DFT results

Compound & System & Theory & Remark & Passivation reaction energy (negative if exothermic) exchanging atoms with N2 molecules and Si (Fermi level at mid-gap of Si0.5Ge0.5) [eV] \\
\hline
SiO2 on pseudomorphic Si0.5Ge0.5(001) with the in-plane lattice constant of Si & Si dangling bond (backed by two Si and one Ge, a centre of the Pb family) with N in place of the Si near the interface, within Si0.5Ge0.5, 0.9 Å from interface no. 1 & HISS & one site in one model; not checked against measurements & -1.55 \\